Computed values

Within r2SCAN on r2SCAN+rVV10 geometries, a Cl atom (bonded to 2 Hf of the surface) of reacted Si2Cl6 (split into Cl5FSi2 (with F from the slab, on Hf) and Cl (on Hf)) on amorphous HfO$_2$ surface with F at an areal density of 6.7 atoms/nm² (θ = 0.84 nm⁻²) (remark: one small patch, and a learned potential made the glass; the surface is metastable, as it has a lower form; other products may be lower) is found to have a ground-state partial charge on Cl from Bader analysis of -0.69 e, a Bader charge on Cl in the core-hole state, including the charge of the hole of 0.02 e and a ΔN$_{Bader}$ of the adsorbate (core-hole state minus ground state, overestimates charge transfer) of 0.24.